Task: estimate the DD-PBE0 on HSE06 geometries result for the hafnium-fluorine pair (Hf(Al)–F(O)) in theta-Al₂O₃ (charge -1, spin 1/2, on the O site with 3 Al at a mean 1.83 Å and the Al site with 6 O at a mean 1.93 Å, about C1 symmetry, nucleus: Al with 6 O at 1.85 to 1.98 Å, 3.15 Å from the atom with the most spin) (remark: the isotropic part lacks core polarization).
Answer: ²⁷Al Fermi contact coupling A_iso 28.4 MHz and axial part b of the aluminum-27 hyperfine interaction (A∥ = A_iso + 2b) 1.11 MHz

Q: What does r2SCAN on HSE06 geometries give for O on N's site next to O on N's site in wurtzite AlN [P63mc] (charge -1, spin 1/2, about C1 symmetry, nucleus: Al with 1 O at 1.91 Å and 3 N at 1.93 to 1.98 Å, with the most spin) (remark: this charge is never the stable one; the isotropic part lacks core polarization)?
A: The ²⁷Al Fermi contact coupling A_iso is 214 MHz and the axial part b of the aluminum-27 hyperfine interaction (A∥ = A_iso + 2b) is 15.6 MHz.